Calculated properties

With GGA-PBEsol, we obtain for Au substituting for Ga in gallium arsenide (GaAs) (charge state -2) (remark: from a small supercell, whose images affect the defect strongly) a distance from Au to As (the 4 nearest As) of 2.47 Å and a stretching force constant between Au and As (the 4 nearest As) of 5.7 eV/Å².